Computed values

At the TASK level, O on C's site near the interface of nitrided SiO2 on the polar faces of 4H-SiC (0.9 Å into the 4H-SiC from interface 1, the Si face, (0001), of 4H-SiC against nitrided SiO2) (remark: one site in one model; the same calculation in HSE06 missed its lab check) shows a Fermi level above the 4H-SiC VBM at which charge states +2 and +1 have equal formation energy of 1.65 eV and a Fermi level above the 4H-SiC VBM at which charge states +1 and 0 have equal formation energy of 1.82 eV.